Calculated properties

trigonal Ge$_{11}$Si (P3m1, trigonal) by GFN1-xTB (tight binding) -> compression modulus 69 GPa